- PtCuAl (No. 164): vdW-DF2 N(E) within ~0.2 eV of EF 0.306 states/eV per atom
- (110) MgSc2Pd3 surface (No. 123), 9.3 Å thin film: HSE06 (remark: doubtful: it includes the strain energy of another functional's geometry) γ_surf 1.24 J/m^2